Calculated properties

## AgTa(PO4)2 (C2/m, #12)
DFT (r2SCAN) results
remark: elastically unstable
C46: 23.6 GPa

## NaBCl4 (I-42m, #121)
DFT (r2SCAN) results
valence-band separation Ev1 − Ev2: 0.33 eV